hybrid DFT (HSE06) run on Mg2TaN3 (C2/c, #15), +1.5% [010] uniaxial strain finished: electron effective mass m* = 0.57 m₀
rVV10 run on C2H2N4O12 (P2_1/c, #14), -2.4% biaxial strain parallel to (010) (remark: doubtful) finished: electron effective mass m* = 8.61 m₀